First-principles data

GGA-PBE run on Mg5CdO6 [C2/m], (100) surface, 13.9 Å film finished: mean distance to the nearest neighbour = 2.095 Å, distance between the film's outermost nuclei = 12.71 Å, shortest distance between two atoms = 2.038 Å
GGA-PBE run on ScGe [Cmcm], (010)-oriented surface, film 10.1 angstroms in thickness finished: mean distance to the nearest neighbour = 2.746 Å, distance between the film's outermost nuclei = 7.549 Å, shortest distance between two atoms = 2.720 Å
LDA run on B20 MnSi, (001)-oriented surface, film 8.9 angstroms in thickness finished: mean distance to the nearest neighbour = 2.292 Å, distance between the film's outermost nuclei = 7.424 Å, shortest distance between two atoms = 2.254 Å
r²SCAN run on BSbO4 [I-4], (100)-oriented surface, film 7.2 angstroms in thickness finished: mean distance to the nearest neighbour = 1.519 Å, distance between the film's outermost nuclei = 6.013 Å, shortest distance between two atoms = 1.374 Å
GGA-PBEsol run on NaPtInPb [F-43m], (110) surface, 4.9 Å film finished: mean distance to the nearest neighbour = 2.819 Å, distance between the film's outermost nuclei = 3.899 Å, shortest distance between two atoms = 2.634 Å
GGA-PBEsol run on TiCu2, (001) film, about 9 Å thick (on the ordered crystal's own axes), with Co for the outermost Cu finished: mean distance to the nearest neighbour = 2.353 Å, height between the outermost atoms = 6.658 Å, distance from a replaced site to the nearest atom of the rest of the film = 2.263 Å
rev-vdW-DF2 run on LiAgReI6 [R3], sheet, 1 layer finished: mean distance to the nearest neighbour = 2.793 Å, height between the outermost atoms = 3.231 Å, lattice constant a = 7.190 Å
GGA-PBEsol run on CuPt-ordered In2AsSb [R3m], (11-20) surface, 6.7 Å film finished: mean distance to the nearest neighbour = 2.682 Å, distance between the film's outermost nuclei = 5.195 Å, shortest distance between two atoms = 2.615 Å
GGA-PBEsol run on cubic ZrOS, (001)-oriented surface, film 8.5 angstroms in thickness finished: mean distance to the nearest neighbour = 2.155 Å, distance between the film's outermost nuclei = 6.973 Å, shortest distance between two atoms = 1.898 Å
GGA-PBE run on wurtzite InN, (10-10)-oriented surface, film 9.3 angstroms in thickness finished: mean distance to the nearest neighbour = 2.119 Å, distance between the film's outermost nuclei = 7.267 Å, shortest distance between two atoms = 2.063 Å
GGA-PBE run on scheelite-type WPbO4 [I4_1/a], (001)-oriented surface, film 12.3 angstroms in thickness finished: mean distance to the nearest neighbour = 1.923 Å, distance between the film's outermost nuclei = 10.97 Å, shortest distance between two atoms = 1.762 Å
GGA-PBE run on Al2GaInN4 [P3m1], (11-20)-oriented surface, film 8.1 angstroms in thickness finished: mean distance to the nearest neighbour = 1.903 Å, distance between the film's outermost nuclei = 7.133 Å, shortest distance between two atoms = 1.800 Å